According to BEEF-vdW, Ti$_{3}$Se$_{2}$S$_{3}$Te [P1] has a formation energy from the elements of -1.16 eV per atom.

According to HSE06, the (100) In$_{3}$Ga$_{2}$As$_{2}$Sb$_{3}$ surface [I$\bar{4}$m2] (8.7 Å thick film) has a calculated E$_{gap}$ of 0.92 eV.

According to HSE12s, the (100) surface of InAu5Sb2 [P21/m] (9.7 Å film) (remark: doubtful: it includes the strain energy of another functional's geometry) has a surface energy σ of 0.35 J m⁻².

At the r2SCAN level, HgAlGaSe$_{2}$ [C2/m] shows a hole conductivity effective mass (directional harmonic mean) of 0.521 mₑ, a Hill-averaged shear modulus G$_{H}$ of 10.48 GPa, an E$_{VRH}$ of 26.69 GPa, an ω$_{max}$(Γ) of the simulation cell of 398.8 cm⁻¹, a HgGa$_{2}$Se$_{2}$–HgAl$_{2}$Se$_{2}$ mixing energy (C2/m endmembers as reference) of -16.76 meV atom⁻¹ and a Poisson's ratio from the Hill-averaged bulk and shear moduli of 0.273.

At the HSE06 level, Y$_{3}$Sc$_{3}$C$_{2}$ [C2] shows a calculated E$_{gap}$ of 0.00 eV.

According to r2SCAN+rVV10, the (10-10) surface of Cd5ZnTe6 [P31m] (20.4 Å film) (remark: doubtful: it includes the strain energy of another functional's geometry) has a surface energy σ of 0.34 J m⁻².

At the vdW-DF-cx level, Ti$_{9}$In$_{2}$GaN$_{3}$ [P$\bar{3}$m1] (remark: doubtful: it includes the strain energy of another functional's geometry) shows a formation energy from the elements of -1.09 eV per atom.

According to HSE06, the (100) BaAg$_{2}$InSe$_{4}$ surface [I$\bar{4}$2m] (10.8 Å thick film) has a calculated E$_{gap}$ of 0.00 eV.